DFT results

bare cubic TaN(100), distorted, surface Ta atom (bonded to 5 N, and to O of the adsorbate; 0.5 Å below the adsorbate-free surface's top heavy atom; one of 2 alike) beside reacted H2O2 (split into 2 × OH (on Ta)), coverage 0.65 per nm² by RPBE ΔSCF on r2SCAN+rVV10 geometries (remark: its lab check passed, but had no case like this; the thin slab distorts; the surface is metastable, as it has a lower form; the slab is probably too thin, so it may be 0.4 eV off; other products may be lower) → Ta 4f7/2 binding energy shift relative to the substrate peak 0.09 eV